Calculated properties

MACE-MPA-0 (machine-learned potential) gives ordered SrHf0.5Ti0.5O3 in #87 (remark: without LO-TO splitting) a highest zone-center phonon frequency of 795 cm-1.